First-principles data

Task: estimate the an NMR calculation (GIPAW in r2SCAN-L, calibrated on measured shifts) result for the cesium gallium oxide CsGaO2 (No. 122) (element: Ga).
Answer: mean shift of ⁷¹Ga 194 ppm